First-principles data

- Ga<sub>3</sub>Co<sub>6</sub>Fe (space group R3m): r²SCAN magnetization M 1.11 μB per atom
- SnZnCs<sub>2</sub>Te<sub>4</sub> (space group I-42m): an optimally tuned hybrid (PBE-based) short-range HFX fraction α<sub>SR</sub> (tuned) 34.4 %, mean-square spread of the Wannier orbital chosen for optimal tuning 3.35 Å²
- Ga<sub>2</sub>Ir(311) surface (space group Fm-3m): r²SCAN (remark: perhaps lowered by a distortion) surface energy per unit area 1.17 J m⁻²
- Mn<sub>2</sub>YGe<sub>2</sub> (space group I4/mmm): r²SCAN magnetic polarization J 0.00 T, abs((N_↑ − N_↓)/(N_↑ + N_↓)) at E<sub>F</sub> 0.00 %